{"formula": "wurtzite AlN with Mg on 25% of the cation sites and Hf on 25% of the cation sites, with the dopants filling adjacent basal planes in turn", "case": "stress-free, Al24Mg12Hf12N48 cell", "xc": "r²SCAN+rVV10", "effective coordination number of Mg": 3.9, "mean bond length of Mg [Å]": 2.041, "effective coordination number of Hf": 3.9, "mean bond length of Hf [Å]": 2.019, "effective coordination number of Al": 3.9, "mean bond length of Al [Å]": 1.933}
{"formula": "tetragonal P42/nmc Hf₀.₅Zr₀.₅O₂ with Mg substituting 6.25% of the cation sites and charge-compensating vacancies on 3.12% of the O sites", "case": "on a (111) polar-phase template at -2% epitaxial strain, in its own energetically favored orientation, one Hf₁₅Zr₁₅Mg₂O₆₂ quasirandom configuration", "xc": "r²SCAN+rVV10", "remark": "the tetragonal cell is distorted, and is tetragonal only on average", "effective coordination number of Mg": 5.0, "mean bond length of Mg [Å]": 2.075, "effective coordination number of Hf": 6.5, "mean bond length of Hf [Å]": 2.123, "effective coordination number of Zr": 6.7, "mean bond length of Zr [Å]": 2.149}
{"formula": "layered hexagonal Al₀.₇₅Sc₀.₂₅N co-doped with 8.33 cat% Mg and 8.33 cat% Zr, held flat", "case": "0 GPa, Al₂₈Sc₁₂Zr₄Mg₄N₄₈ quasirandom supercell, single configuration", "xc": "r²SCAN+rVV10", "effective coordination number of Mg": 4.7, "mean bond length of Mg [Å]": 2.120, "effective coordination number of N": 4.5, "mean bond length of N [Å]": 2.025}